Compound	System	Method	Remark	E$_{v}$ vs. top-surface vacuum level [eV]	E$_{CBM}$ − E$_{vac}$ (top side) [eV]
PtSSe (Se-Pt-S from the bottom) on GaS bilayer in AbbA CaB stacking	atomic planes listed from the bottom, A/B/C for anions, layers strained to share one in-plane unit cell	rev-vdW-DF2	not checked against measurements	-6.530	-5.035
monolayer GaSe-type AlTe on a polar α-In$_{2}$Se$_{3}$-type In$_{2}$S$_{3}$ monolayer	1×1 on 1×1 supercells, polar layer strained to fit, its dipole pointing away from the GaSe-type AlTe on its sixfold side	rev-vdW-DF2	not checked against measurements; rough, as the gap is nearly or fully closed	-5.361	-5.334
AbC BaC-stacked HfSSe on HfSe$_{2}$, with HfSSe ordered Se-Hf-S from the bottom	atomic planes listed from the bottom, A/B/C for anions, layers strained to share one in-plane unit cell	LDA	not checked against measurements	-5.528	-5.365
bilayer of boron phosphide on WSSe (Se-W-S from the bottom) in AbA Cb stacking	atomic planes listed from the bottom, A/B/C for anions, layers strained to share one in-plane unit cell	optB86b-vdW	not checked against measurements	-5.333	-4.397